umangite (Cu$_{3}$Se$_{2}$); DFT (PBEsol); DOS near E$_{F}$ (about ±0.2 eV): 0.827 states/eV per atom
Cd3S2Se [Cm], neutral Se vacancy (site 1 of 2), 36-atom cell; DFT (PBEsol); mean outward relaxation of the nearest neighbours around the defect: -0.361 Å; largest displacement of a host atom: 0.719 Å
MnP$_{2}$SnSe$_{6}$, two-dimensional crystal; DFT-LDA; directionally averaged hole effective mass (harmonic mean): 0.747 m0; maximum atom-resolved spin moment: 3.974 μ_B
SnGeO$_{4}$ [I4$_{1}$md, no. 109], (110) surface plane, 7.0 Å thick film; PBE+D3 (remark: doubtful: it includes the strain energy of another functional's geometry); E$_{surf}$: 1.05 J/m²
W$_{3}$MoS$_{8}$ [Pmm2, no. 25], neutral missing tungsten atom (VW) (site 2 of 3), supercell of 24 atoms; r²SCAN+D3(BJ); mean outward relaxation of the nearest neighbours around the defect: 0.019 Å; largest displacement of a host atom: 0.096 Å
rock salt NaF [Fm$\bar{3}$m, no. 225]; DFT (PBEsol); heat of formation: -2.70 eV/atom [lab value: formation enthalpy = -136 kcal/mol (rock salt)]
CaGeSi [R3m, no. 160], (11$\bar{2}$0) surface plane, 9.8 Å thick film; PBE+D3(BJ) (remark: doubtful: it includes the strain energy of another functional's geometry); E$_{surf}$: 1.10 J/m²
H2NiO2 [P-3m1], sheet, 4 layers; rev-vdW-DF2; maximum atom-resolved spin moment: 1.587 μ_B
SnCSi [P3m1, no. 156], (11$\bar{2}$0) surface plane, 3.6 Å thick film; HSE06 hybrid DFT; IP: 5.55 eV
HfSnS2Se2 [Pm], neutral Hf interstitial, 24-atom cell; HSEsol; calculated occupied-unoccupied gap: 0.070 eV
Hf$_{3}$TiO$_{8}$ [I$\bar{4}$2m, no. 121], neutral missing hafnium atom (VHf) (8-fold site), 24-atom host supercell, chemical potentials taken from the elemental phases; DFT (PBEsol); formation energy: 17.10 eV
rock salt TiN [Fm$\bar{3}$m, no. 225], (001) surface plane, 4.2 Å thick film; RPBE (remark: doubtful: it includes the strain energy of another functional's geometry); E$_{surf}$: 1.20 J/m²
ZnSiPAs [R3m, no. 160], (11$\bar{2}$0) surface plane, 3.9 Å thick film; PBE+D3 (remark: doubtful: it includes the strain energy of another functional's geometry); E$_{surf}$: 0.58 J/m²
B1 TiC, (001) surface plane, 6.4 Å thick film; DFT (PBEsol); avg. NN distance r$_{NN}$: 2.113 Å; slab thickness between the outermost nuclei: 4.342 Å; closest atom–atom distance: 2.076 Å
rutile MoO2 [P42/mnm], (001) surface, 8.0 Å film; DFT (PBEsol); work function φ: 4.11 eV [lab value: MoO2 (P21/c): work function = 5.9 eV (photoemission spectroscopy)]
ZrMoN$_{2}$ [P$\bar{6}$m2, no. 187]; DFT (PBE); heat of formation: -0.86 eV/atom
TaW$_{2}$ [Fmmm, no. 69], (001) surface plane, 6.8 Å thick film; r2SCAN meta-GGA; work function φ: 4.96 eV
TiAg$_{3}$ [Imm2, no. 44]; EAM (force field) (remark: doubtful: the cell and its end members may not have kept one structure); ΔH$_{mix}$ from the P63/mmc end members Ti and Ag: -4.288 meV per atom
CrFeRh$_{2}$ [Pmmm, no. 47]; DFT-LDA (remark: doubtful: it includes the strain energy of another functional's geometry); heat of formation: -0.04 eV/atom
BiSbSTe$_{2}$ [R3m, no. 160], selenium incorporated on the sulfur sublattice (SeS), site fraction 1/7; MACE-MPA-0 (machine-learned potential) (remark: doubtful: it includes the strain energy of another functional's geometry); substitution energy E$_{sub}$: -0.08 eV
HfCl$_{4}$ [P2/c, no. 13]; HSE06 hybrid DFT; calculated E$_{gap}$: 5.24 eV
SrI$_{2}$ [Pnma, no. 62], (001) surface plane, 17.0 Å thick film; DFT (PBE); calculated E$_{gap}$: 2.89 eV
CoAl [R$\bar{3}$m, no. 166], (11$\bar{2}$0) surface plane, 9.4 Å thick film; vdW-DF-cx; work function φ: 4.28 eV
GaAl2N3 [P3m1], neutral Al vacancy (site 2 of 2), under +2% of biaxial strain in the (0001) plane ({111} on the underlying cubic axes), 24-atom cell, from the pure elements; DFT (PBE); formation energy: 8.69 eV
Sr$_{2}$SnSbP$_{2}$ [P4mm, no. 99]; DFT (PBE); G$_{VRH}$: 22.49 GPa; modulus of elasticity (Hill average): 57.39 GPa; elastic constant C$_{11}$: 68.67 GPa; elastic constant C$_{12}$: 43.94 GPa; elastic constant C$_{13}$: 13.09 GPa; elastic constant C$_{33}$: 106.3 GPa
MgSiO3 [C2/m], neutral O vacancy (next to 1 Mg and 2 Si), 30-atom cell; HSE06@PBE; calculated widest DOS gap near the Fermi level E$_{F}$: 3.398 eV; calculated occupied-unoccupied gap: 3.398 eV [lab value: undoped MgSiO3 (enstatite, Pbca): band gap = 8.8 eV (300 K, normal-incidence specular reflectance)]
orthorhombic RuB$_{2}$, nitrogen incorporated on the boron sublattice (NB), site fraction 1/16; DFT (PBEsol); DOS near E$_{F}$ (about ±0.4 eV): 0.266 states/eV per atom
TaNiAl$_{2}$ [I$\bar{4}$m2, no. 119], (100) surface plane, 3.8 Å thick film; vdW-DF2; work function φ: 3.79 eV
Zr2WMoAl12 [Pmmm]; MACE-MPA-0 (machine-learned potential); elastic-constant Debye temperature T$_{D}$: 536.4 K
Cu2In2SSe3 [C2]; PET-MAD-S 1.6 (machine-learned potential); heat of formation: -0.58 eV/atom
TaW, (100) film, about 10 Å thick; DFT-LDA; work function φ: 4.27 eV
Na2TaNbO6 [C2]; DFT (PBEsol); volume: 13.5 Å³ per atom